crystal & system & theory & remark & result \\
\hline
clean Ru(0001) surface & reaction Mo(cht)(CO)3 → C10H7MoO3* + H* (by C-H scission; Mo(cht)(CO)3 = tricarbonyl(cycloheptatriene)molybdenum), 1.01 nm² cell, gas at 10 Pa & transition-state theory on optB88-vdW//r2SCAN+rVV10 & r2SCAN+rVV10 missed its lab check on sticking probabilities & log10 of the reaction probability per surface collision at 250 °C 0.0 \\
gas-phase silylation IrCp(CO)2 + SiH4 → Ir(SiH3)(CO)2 + CpH & - & transition-state theory with Eckart tunneling on ωB97M-V//ωB97X-D3(BJ) & not checked against measurements; a lower saddle may exist & log₁₀ reaction probability per collision (100 °C, high-pressure limit) -21.3; log₁₀ reaction probability per collision (200 °C, high-pressure limit) -17.7; log₁₀ reaction probability per collision (300 °C, high-pressure limit) -15.3; log₁₀ reaction probability per collision (400 °C, high-pressure limit) -13.7 \\
TiN(100) (clean surface) & reaction MoCl5 → MoCl4* + Cl* at a full inhibitor layer of butylphosphonic acid (bound by BuPO3H2 → PC4H10O3* + ½ H2; 5.6 per nm²), 1.78 nm² cell, gas at 10 Pa & transition-state theory on r2SCAN+rVV10 & not checked against measurements; a surface atom is drawn up, over an unknown barrier; from a constrained structure, not a true saddle; with estimated vibrations & log10 of the reaction probability per surface collision at 400 °C -38.8 \\
the gas-phase insertion SiH2I2 + SiCl2 → SiH2ISiCl2I & - & transition-state theory with Eckart tunneling on ωB97M-V//ωB97X-D3(BJ) & this method missed its lab check on rates; may be far slower at low pressure & log₁₀ reaction probability per collision (100 °C, high-pressure limit) -11.4; log₁₀ reaction probability per collision (200 °C, high-pressure limit) -10.2; log₁₀ reaction probability per collision (300 °C, high-pressure limit) -9.4; log₁₀ reaction probability per collision (400 °C, high-pressure limit) -8.8 \\